Formula; Symmetry; Functional; Net moment [μB per atom]
Sn2CsAs3; P-4m2, No. 115; HSE06; 0.0